Simulation summary

compound  space group  case  theory  remark  defect formation energy [eV]
trigonal Cd<sub>3</sub>Zn<sub>3</sub>S<sub>2</sub>Se<sub>4</sub>  P3m1  Cd<sub>Zn</sub><sup>0</sup> (next to 3 S and 1 Se), 48-site supercell, all Δμ = 0 relative to the elemental phases  SCAN+rVV10  doubtful: it includes the strain energy of another functional's geometry  -0.11
tetragonal LaRhGa<sub>5</sub>  P4/mmm  La<sub>i</sub><sup>0</sup>, 28-site supercell, all Δμ = 0 relative to the elemental phases  DFT-r2SCAN  -  -1.78
rhombohedral La<sub>2</sub>PTe  R-3m  H<sub>i</sub><sup>0</sup>, 28-site supercell, all Δμ = 0 relative to the elemental phases  DFT-PBEsol  -  -0.20
cubic Li<sub>3</sub>BaNb<sub>4</sub>O<sub>12</sub>  Im-3  C<sub>i</sub><sup>0</sup>, 40-site supercell, all Δμ = 0 relative to the elemental phases  DFT-HSE06  doubtful: it includes the strain energy of another functional's geometry  4.23
triclinic W<sub>2</sub>Mo<sub>2</sub>STe<sub>7</sub>  P1  H<sub>i</sub><sup>0</sup>, 24-site supercell, all Δμ = 0 relative to the elemental phases  DFT (LDA)  doubtful: it includes the strain energy of another functional's geometry  0.01
InNiSb  F-43m  neutral Sb vacancy, 24-atom cell, from the pure elements  optB88-vdW  doubtful: it includes the strain energy of another functional's geometry  0.92
trigonal ordered PtS<sub>0.2</sub>Se<sub>1.8</sub>  P3m1  V<sub>Se</sub><sup>0</sup> (site 7 of 9), 45-site supercell, all Δμ = 0 relative to the elemental phases  DFT-r2SCAN  doubtful: it includes the strain energy of another functional's geometry  1.79
TiFeCoGa  F-43m  neutral Co vacancy, 32-atom cell, from the pure elements  PET-OMat-S (machine-learned potential)  -  1.66
rhombohedral TiAgAl<sub>3</sub>  R3m  Al<sub>i</sub><sup>0</sup>, 35-site supercell, all Δμ = 0 relative to the elemental phases  PET-OMat-S (machine-learned potential)  -  2.41
orthorhombic LaZn<sub>4</sub>  Cmcm  V<sub>La</sub><sup>0</sup>, 30-atom supercell, Zn-rich conditions  r2SCAN+SOC  doubtful: it includes the strain energy of another functional's geometry  2.08
Sc7Ga3N2  Cmmm  neutral Sc vacancy (site 1 of 4), 24-atom cell, from the pure elements  r2SCAN+SOC  -  2.59
trigonal Y<sub>3</sub>IrAl<sub>3</sub>SnGe  P3  C<sub>i</sub><sup>0</sup>, 27-site supercell, all Δμ = 0 relative to the elemental phases  DFT-HSE06  doubtful: it includes the strain energy of another functional's geometry  1.73